Computed values

crystal & space group & system & theory & remark & surface energy per unit area [J/m2] \\
\hline
cubic aluminum antimonide (AlSb) & F$\bar{4}$3m, no. 216 & (110) face, t$_{film}$ = 13.2 Å & LDA & doubtful: it includes the strain energy of another functional's geometry & 0.7 \\
beta-copper(I) chloride & - & (11$\bar{2}$0) face, t$_{film}$ = 5.7 Å & MACE-MPA-0 (machine-learned potential) & - & -0.1 \\
TiW2 & C2/m & (001) surface, 9.0 Å film & EAM (force field) & - & 2.0 \\
CoNi2Si6 & Immm & (110) surface, 12.3 Å film & MACE-MPA-0 (machine-learned potential) & - & 1.3 \\
tetragonal rutile tin dioxide & - & (101) face, t$_{film}$ = 10.8 Å & rigid-ion Morse (force field) & - & 2.0 \\
Hf2ZrTiN4 & C2/m & (010) surface, 7.9 Å film & PET-OMat-S (machine-learned potential) & - & 2.3 \\
monoclinic ordered TiSi$_{0.5}$Ge$_{0.5}$ & C2/m, no. 12 & (010) face, t$_{film}$ = 7.3 Å & PET-MAD-S 1.6 (machine-learned potential) & - & 1.7 \\
cubic SrBi$_{3}$ & Pm$\bar{3}$m, no. 221 & (111) face, t$_{film}$ = 14.4 Å & SevenNet-0 (machine-learned potential) & - & 0.2 \\
monoclinic ordered Mg$_{0.6}$Zn$_{0.4}$O & C2/m, no. 12 & (100) face, t$_{film}$ = 4.3 Å & PBE+U & doubtful: it includes the strain energy of another functional's geometry & 2.5 \\
CsCl-type CsI & Pm-3m & (110) surface, 16.5 Å film & PBEsol & doubtful: it includes the strain energy of another functional's geometry & 0.1 \\
cubic CoFe & Pm$\bar{3}$m, no. 221 & (110) face, t$_{film}$ = 9.9 Å & r2SCAN & doubtful: it includes the strain energy of another functional's geometry & 2.6 \\
orthorhombic Fe$_{3}$Co$_{2}$Ni & Cmmm, no. 65 & (010) face, t$_{film}$ = 5.8 Å & PET-OMat-S (machine-learned potential) & - & 2.4 \\